formula; space group; case; theory; remark; VBM depth below vacuum [eV]
beta-triberyllium dinitride; -; (10-10) surface, 7.4 Å film; DFT-r2SCAN; -; 5.17
KNa4I5; Immm, no. 71; (100) surface, 4.6 Å film; r2SCAN+D3(BJ)-ATM; -; 5.92
In4Se3S; -; Ga substituting for In (site 1 of 4) in a sheet, 6.25% Ga; PBEsol+D3(BJ); -; 6.00
Ra2GeO4; I4/mmm, no. 139; (001) surface, 13.3 Å film; DFT-HSE06; -; 3.56
MgZn4Se4Te; Imm2, no. 44; (010) surface, 6.1 Å film; DFT-HSE06; -; 5.79
In3Ga2As2Sb3; I-4m2, no. 119; (100) surface, 6.6 Å film; HISS; -; 4.96
Al2NP; R3m, no. 160; (11-20) surface, 6.9 Å film; DFT-r2SCAN; -; 5.45
CuV2O6 (copper(II) metavanadate); P-1, no. 2; (110) surface, 6.4 Å film; HISS; -; 9.53
Ba2LaRhO6; Fm-3m; (110) surface, 6.0 Å film; DFT-r2SCAN; -; 3.65
In8Te5SeS2; -; sheet; DFT-r2SCAN; doubtful; 5.91
Lu2MoO6; I-42m; (101) surface, 7.7 Å film; r2SCAN+rVV10; -; 6.71
YSeF; P63/mmc; (10-10) surface, 10.5 Å film; r2SCAN+D3(BJ); -; 6.58
Sn2S3Se; -; 2D sheet; DFT-HSE06; -; 7.11
CuSnSbSe3; P21/m; (010) surface, 8.0 Å film; DFT-r2SCAN; -; 5.02
TaNbO5; P2_1/m, no. 11; (010) surface, 7.7 Å film; DFT-PBEsol; -; 6.52
SrCa2Te3; P-3m1; (11-20) surface, 13.6 Å film; DFT (LDA); -; 4.30
MgCd3STe3; R3m, no. 160; (11-20) surface, 11.2 Å film; DFT-r2SCAN; -; 5.74
Zr2Pt2GaBi; I-42d, no. 122; (110) surface, 8.9 Å film; DFT-r2SCAN; -; 3.94
ZrS3; -; sheet; DFT-PBEsol; -; 5.92
CaGeSeO6; P312, no. 149; (11-20) surface, 7.3 Å film; HISS+SOC; -; 9.02
Ga2Te5 (digallium pentatelluride); -; 2D sheet; DFT-HSE06; -; 5.33
YHBrI; P-3m1, no. 164; 2D sheet, 3 layers; DFT (LDA); doubtful; 6.14
KInSe; Cmcm, no. 63; (001) surface, 13.0 Å film; DFT-PBEsol; -; 3.51
cubic dimagnesium germanide; -; (110) surface, 6.7 Å film; DFT (LDA); doubtful: the k-points may have missed a band edge, or a crossing of bands; 4.29